DFT results

| Compound | Space group | experiment | Functional | Result |
|---|---|---|---|---|
| B6Ta5 | Cmmm | - | r²SCAN | mean linear thermal expansion (100 K) 2.2 ppm/K; mean linear thermal expansion (200 K) 4.0 ppm/K; mean linear thermal expansion (300 K) 5.1 ppm/K; mean linear thermal expansion (400 K) 5.8 ppm/K; mean linear thermal expansion (500 K) 6.2 ppm/K; mean linear thermal expansion (700 K) 6.6 ppm/K |
| MgNSc3 | Pm-3m | - | r²SCAN | mean linear thermal expansion (100 K) 3.4 ppm/K; mean linear thermal expansion (200 K) 7.1 ppm/K; mean linear thermal expansion (300 K) 8.5 ppm/K; mean linear thermal expansion (400 K) 9.0 ppm/K; mean linear thermal expansion (500 K) 9.3 ppm/K; mean linear thermal expansion (700 K) 9.5 ppm/K |
| ordered Cd0.875Zn0.125Te | F-43m | - | r²SCAN+rVV10 | mean linear thermal expansion (1000 K) 5.7 ppm/K; mean linear thermal expansion (1300 K) 5.7 ppm/K |
| CeHf3O8 | P1 | - | r²SCAN | mean linear thermal expansion (100 K) 3.5 ppm/K; mean linear thermal expansion (200 K) 6.2 ppm/K; mean linear thermal expansion (300 K) 7.5 ppm/K; mean linear thermal expansion (400 K) 8.2 ppm/K; mean linear thermal expansion (500 K) 8.5 ppm/K; mean linear thermal expansion (700 K) 8.9 ppm/K |
| D019 Fe3Sn | P6_3/mmc | - | r²SCAN | mean linear thermal expansion (100 K) 10.8 ppm/K; mean linear thermal expansion (200 K) 14.5 ppm/K; mean linear thermal expansion (300 K) 15.4 ppm/K; mean linear thermal expansion (400 K) 15.8 ppm/K; mean linear thermal expansion (500 K) 16.0 ppm/K; mean linear thermal expansion (700 K) 16.1 ppm/K |
| MoRu3 | P-6m2 | - | r²SCAN | mean linear thermal expansion (100 K) 4.6 ppm/K; mean linear thermal expansion (200 K) 6.6 ppm/K; mean linear thermal expansion (300 K) 7.2 ppm/K; mean linear thermal expansion (400 K) 7.4 ppm/K; mean linear thermal expansion (500 K) 7.5 ppm/K; mean linear thermal expansion (700 K) 7.7 ppm/K |
| AlC2Ta3 MAX phase | - | - | r²SCAN | mean linear thermal expansion (1000 K) 7.1 ppm/K; mean linear thermal expansion (1300 K) 7.2 ppm/K |
| Rh2P | Fm-3m | - | r²SCAN | mean linear thermal expansion (1000 K) 8.7 ppm/K; mean linear thermal expansion (1300 K) 8.8 ppm/K |
| Ta7Fe6 | R-3m | - | r²SCAN | mean linear thermal expansion (100 K) 3.9 ppm/K; mean linear thermal expansion (200 K) 5.6 ppm/K; mean linear thermal expansion (300 K) 6.1 ppm/K; mean linear thermal expansion (400 K) 6.2 ppm/K; mean linear thermal expansion (500 K) 6.3 ppm/K; mean linear thermal expansion (700 K) 6.3 ppm/K |
| lanthanum zirconium oxide pyrochlore | - | linear thermal expansion coefficient 9.1 10⁻⁶/K (pyrochlore, 303 to 1273 K) | r²SCAN | mean linear thermal expansion (100 K) 5.7 ppm/K; mean linear thermal expansion (200 K) 8.5 ppm/K; mean linear thermal expansion (300 K) 9.7 ppm/K; mean linear thermal expansion (400 K) 10.3 ppm/K; mean linear thermal expansion (500 K) 10.6 ppm/K; mean linear thermal expansion (700 K) 10.9 ppm/K |
| Bi6O12W | R-3 | - | r²SCAN+rVV10 | mean linear thermal expansion (100 K) 6.9 ppm/K; mean linear thermal expansion (200 K) 8.1 ppm/K; mean linear thermal expansion (300 K) 8.5 ppm/K; mean linear thermal expansion (400 K) 8.7 ppm/K; mean linear thermal expansion (500 K) 8.8 ppm/K; mean linear thermal expansion (700 K) 8.9 ppm/K |
| D011 nickel trialuminide | - | - | r²SCAN | mean linear thermal expansion (100 K) 5.2 ppm/K; mean linear thermal expansion (200 K) 9.8 ppm/K; mean linear thermal expansion (300 K) 11.3 ppm/K; mean linear thermal expansion (400 K) 12.0 ppm/K; mean linear thermal expansion (500 K) 12.3 ppm/K; mean linear thermal expansion (700 K) 12.7 ppm/K |
| hafnium digermanide | Cmcm | - | r²SCAN | mean linear thermal expansion (100 K) 7.2 ppm/K; mean linear thermal expansion (200 K) 9.7 ppm/K; mean linear thermal expansion (300 K) 10.3 ppm/K; mean linear thermal expansion (400 K) 10.6 ppm/K; mean linear thermal expansion (500 K) 10.7 ppm/K; mean linear thermal expansion (700 K) 10.8 ppm/K |
| wurtzite-stannite Cu2MgS4Si | - | - | r²SCAN | mean linear thermal expansion (200 K) 8.1 ppm/K; mean linear thermal expansion (300 K) 9.6 ppm/K; mean linear thermal expansion (400 K) 10.2 ppm/K; mean linear thermal expansion (500 K) 10.6 ppm/K; mean linear thermal expansion (700 K) 10.9 ppm/K; mean linear thermal expansion (1000 K) 11.0 ppm/K |
| antiperovskite Ti3InC | Pm-3m | - | r²SCAN | mean linear thermal expansion (1000 K) 8.7 ppm/K; mean linear thermal expansion (1300 K) 8.9 ppm/K |
| BaGeMg | P4/nmm | - | r²SCAN | mean linear thermal expansion (1000 K) 16.9 ppm/K |